First-principles data

InP (P63mc), wurtzite structure, in shear on (10-10) along [-12-10], other stresses relaxed
functional: RPBE
shear stress (true) at 21% applied shear strain: 4.87 GPa
shear stress (true) at 24.5% applied shear strain: 5.17 GPa
shear stress (true) at 28% applied shear strain: 5.33 GPa
shear stress (true) at 31.5% applied shear strain: 5.32 GPa
shear stress (true) at 35% applied shear strain: 4.92 GPa